Calculated properties

PBE predicts that a neutral Ge vacancy (next to 3 Ge and 1 Sn) in SnGe3 in Fmm2 (32-atom cell, Sn-rich) (remark: doubtful: it includes the strain energy of another functional's geometry) has a formation energy of 1.17 eV.
PBE predicts that tetragonal HfZrNb2O8 in P-4m2 (remark: doubtful: the average over energy may be far from the value at the Fermi level itself, and can even change the other way) has an average DOS within approximately ±0.4 eV of the Fermi level of 0.515 states/eV per atom.
PBE gives trigonal NbSi3C4 in P3m1 an average DOS within approximately ±0.4 eV of the Fermi level of 0.312 states/eV per atom.
SevenNet-l3i5 (machine-learned potential) gives cubic LiZn(110) surface in Pm-3m (8.6 Å film) a surface energy γ of 0.37 J/m^2.